Formula	Space group	System	Method	Result
trigonal ZrSn₂Se₄Te₂	P3m1, No. 156	-0.75% biaxial strain parallel to (0001)	r²SCAN-L	electronic density of states near the Fermi level (within about 0.2 eV) 0.160 states/eV per atom
orthorhombic V-Pd compound VPd₅	Cmmm, No. 65	-	DFT-LDA	electronic density of states near the Fermi level (within about 0.2 eV) 1.113 states/eV per atom; spin polarization near the Fermi level 21.21 %; largest on-site spin moment 0.470 μB
Au2In3Ag	P-4m2	-	DFT-LDA	electronic density of states near the Fermi level (within about 0.2 eV) 0.359 states/eV per atom
tetragonal Zr-Ta-Ag compound ZrTaAg	P4/nmm, No. 129	-	HSE	electronic density of states near the Fermi level (within about 0.2 eV) 0.737 states/eV per atom
orthorhombic tantalum molybdenum vanadium silicide TaMo₂VSi₄	Pmm2, No. 25	-	r²SCAN	electronic density of states near the Fermi level (within about 0.2 eV) 0.518 states/eV per atom
alpha-zirconium	P6₃/mmc, No. 194	-	SCAN+rVV10	electronic density of states near the Fermi level (within about 0.2 eV) 0.933 states/eV per atom; mean Fermi speed 3.263 10⁵ m/s
orthorhombic Ni-Al compound NiAl₂	Immm, No. 71	-	DFT-LDA	electronic density of states near the Fermi level (within about 0.2 eV) 0.264 states/eV per atom; mean Fermi speed 7.778 10⁵ m/s
rhombohedral Sn₂Se₃ (tin sesquiselenide)	R3̄m, No. 166	-	mBEEF	electronic density of states near the Fermi level (within about 0.2 eV) 0.306 states/eV per atom
orthorhombic VClBr₃	Pmn2₁, No. 31	-	LDA+U	electronic density of states near the Fermi level (within about 0.2 eV) 0.875 states/eV per atom; spin polarization near the Fermi level 100 %; largest on-site spin moment 1.243 μB
HfZn2Sb	I-4m2	-	HSE	electronic density of states near the Fermi level (within about 0.2 eV) 0.270 states/eV per atom; mean Fermi speed 6.874 10⁵ m/s
tetragonal Sc-In-Al compound Sc₃In₂Al	P4/mmm, No. 123	-	rev-vdW-DF2	electronic density of states near the Fermi level (within about 0.2 eV) 0.876 states/eV per atom
cubic rhodium copper germanide Rh₂CuGe	Fm3̄m, No. 225	-	HSEsol	electronic density of states near the Fermi level (within about 0.2 eV) 0.260 states/eV per atom; mean Fermi speed 8.109 10⁵ m/s
cubic Hf-Ru-Rh-Ga compound HfRuRhGa	F4̄3m, No. 216	+1.5% biaxial strain parallel to (001)	HSE	electronic density of states near the Fermi level (within about 0.2 eV) 0.053 states/eV per atom; E_strain 8.426 meV atom⁻¹; average of the two in-plane principal stresses (tension taken as positive) 5.858 GPa
C49 zirconium disilicide	-	P = 6 GPa	HSE	electronic density of states near the Fermi level (within about 0.2 eV) 0.194 states/eV per atom
Pt2Ni2CuRu3	Fmmm	-	r²SCAN	electronic density of states near the Fermi level (within about 0.2 eV) 1.465 states/eV per atom
W5Ag	Cmmm	-	BLYP	electronic density of states near the Fermi level (within about 0.2 eV) 0.925 states/eV per atom
orthorhombic W-Pd compound WPd₂	Immm, No. 71	-	HSE	electronic density of states near the Fermi level (within about 0.2 eV) 0.409 states/eV per atom; mean Fermi speed 6.645 10⁵ m/s; VRH shear modulus G 119.8 GPa; VRH-averaged elastic modulus E 312.6 GPa; Poisson's ratio (Voigt–Reuss–Hill average) 0.305; polycrystalline P-wave velocity 5.348 km s⁻¹
GeIn2Te4	R3m	-	r²SCAN+rVV10	electronic density of states near the Fermi level (within about 0.2 eV) 0.188 states/eV per atom
tetragonal lanthanum copper oxide LaCuO	P4/nmm, No. 129	-	r²SCAN+D4	electronic density of states near the Fermi level (within about 0.2 eV) 0.228 states/eV per atom
CaAuGe	P63/mmc	-	HSE	electronic density of states near the Fermi level (within about 0.2 eV) 0.593 states/eV per atom
tetragonal Ta-Rh-Ga compound TaRh₂Ga	P4/mmm, No. 123	-	SOGGA	electronic density of states near the Fermi level (within about 0.2 eV) 0.462 states/eV per atom; mean Fermi speed 6.224 10⁵ m/s
hexagonal Ti₄AsInN₂	P6̄m2, No. 187	-	HSE	electronic density of states near the Fermi level (within about 0.2 eV) 0.357 states/eV per atom
tetragonal calcium rhodium aluminum silicide CaRhAl₄Si₂	P4/mmm, No. 123	-	HSE	electronic density of states near the Fermi level (within about 0.2 eV) 0.146 states/eV per atom
TiZrMoIr	F-43m	-	r²SCAN	electronic density of states near the Fermi level (within about 0.2 eV) 0.802 states/eV per atom; mean Fermi speed 3.780 10⁵ m/s; direction-averaged Drude plasma frequency 5.027 eV; directionally averaged resistivity–mean free path product 8.841 10⁻¹⁶ Ω m²